{"formula": "α-cristobalite SiO2(101) surface with 4.9 single silanol groups/nm²", "case": "reaction O-Y(MeCp)2* + H2O → O-Y(MeCp)(OH)* + MeCpH (co-reactant's ligand exchange; following O-H* + Y(MeCp)3 → O-Y(MeCp)2* + MeCpH; the grafted Y is bonded to one O and one OH of the surface), periodic cell with a 1.63 nm² cross section", "xc": "transition-state theory on HSE06-D3(BJ)//r2SCAN+rVV10 with a ωB97M-V cluster correction", "remark": "r2SCAN+rVV10 missed its lab check on barriers; the products lie above the transition state", "log10 of the first-order rate constant in s⁻¹ for barrier crossing from the adsorbed state at 400 °C": 4.7}